## IrCo, (010) film, about 8 Å thick ({0001} on the underlying hexagonal axes), with Ru for the outermost Co
PBEsol+DMFT results
highest long-lived on-site d-electron moment in the paramagnetic (PM) phase: 0.351 μ_B
largest instantaneous d-shell magnetic moment: 1.600 μ_B
ratio of the quasiparticle effective mass to the band mass: 1.308

## GdCo$_{2}$B$_{2}$C (space group I4/mmm)
PBEsol+DMFT results
highest long-lived on-site d-electron moment in the paramagnetic (PM) phase: 0.245 μ_B
largest instantaneous d-shell magnetic moment: 1.439 μ_B
ratio of the quasiparticle effective mass to the band mass: 1.417

## HfMoO4 (space group I41/amd), Sb substituting for Mo, 1 in 4
PBEsol+DMFT results
highest long-lived on-site d-electron moment in the paramagnetic (PM) phase: 1.881 μ_B
largest instantaneous d-shell magnetic moment: 2.213 μ_B

## Ca$_{4}$Al$_{5}$NiO$_{13}$ (space group P1), short dopant–dopant distance
PBEsol+DMFT results
highest long-lived on-site d-electron moment in the paramagnetic (PM) phase: 2.683 μ_B
largest instantaneous d-shell magnetic moment: 2.730 μ_B

## ZrFe$_{5}$Ga$_{7}$ (space group Cm), neutral Zr-on-Fe antisite defect (next to 4 Fe and 6 Ga), 26-atom supercell
PBEsol+DMFT results
highest long-lived on-site d-electron moment in the paramagnetic (PM) phase: 1.413 μ_B
largest instantaneous d-shell magnetic moment: 2.136 μ_B

## CrAsS4 (space group C2/m)
PBEsol+DMFT results
highest long-lived on-site d-electron moment in the paramagnetic (PM) phase: 3.071 μ_B
largest instantaneous d-shell magnetic moment: 3.290 μ_B

## D019 Fe$_{3}$Sn (space group P6$_{3}$/mmc), Si dopant on a Sn site, 25% Si substitution
PBEsol+DMFT results
highest long-lived on-site d-electron moment in the paramagnetic (PM) phase: 1.784 μ_B
largest instantaneous d-shell magnetic moment: 2.345 μ_B

## FePd$_{5}$Sb (space group P4/mmm), neutral vacant Sb site, 28-atom supercell
PBEsol+DMFT results
highest long-lived on-site d-electron moment in the paramagnetic (PM) phase: 3.025 μ_B
largest instantaneous d-shell magnetic moment: 3.121 μ_B

## PdCuO$_{2}$ (space group R-3m)
PBEsol+DMFT results
highest long-lived on-site d-electron moment in the paramagnetic (PM) phase: 0.625 μ_B
largest instantaneous d-shell magnetic moment: 1.081 μ_B
ratio of the quasiparticle effective mass to the band mass: 2.160

## NiAlSn (space group F-43m), neutral Ni vacancy, 24-atom cell
PBEsol+DMFT results
highest long-lived on-site d-electron moment in the paramagnetic (PM) phase: 0.029 μ_B
largest instantaneous d-shell magnetic moment: 0.943 μ_B

## La$_{2}$NiN$_{2}$ (space group I4/mmm), neutral vacant N site, 25-atom supercell
PBEsol+DMFT results
highest long-lived on-site d-electron moment in the paramagnetic (PM) phase: 0.010 μ_B
largest instantaneous d-shell magnetic moment: 0.863 μ_B

## FeNi6 (space group R-3), (11-20) surface, 9.8 Å film
PBEsol+DMFT results
highest long-lived on-site d-electron moment in the paramagnetic (PM) phase: 2.716 μ_B
largest instantaneous d-shell magnetic moment: 2.877 μ_B

## Ti$_{2}$FeIr$_{2}$PdAl$_{2}$ (space group P-4m2), neutral Ti-on-Ir antisite defect (14-fold site), 32-atom supercell
PBEsol+DMFT results
highest long-lived on-site d-electron moment in the paramagnetic (PM) phase: 1.326 μ_B
largest instantaneous d-shell magnetic moment: 2.003 μ_B

## TiPt$_{2}$Zn$_{2}$ (space group C2/m), (001) surface, 4.4 Å thick film
PBEsol+DMFT results
highest long-lived on-site d-electron moment in the paramagnetic (PM) phase: 0.240 μ_B
largest instantaneous d-shell magnetic moment: 1.582 μ_B
ratio of the quasiparticle effective mass to the band mass: 1.143

## CrRh6Ga (space group P4/mmm), neutral Ga-on-Cr antisite, 32-atom cell
PBEsol+DMFT results
highest long-lived on-site d-electron moment in the paramagnetic (PM) phase: 0.971 μ_B
largest instantaneous d-shell magnetic moment: 2.363 μ_B

## Ti3Ag3S8 (space group R-3m)
PBEsol+DMFT results
highest long-lived on-site d-electron moment in the paramagnetic (PM) phase: 0.073 μ_B
largest instantaneous d-shell magnetic moment: 1.450 μ_B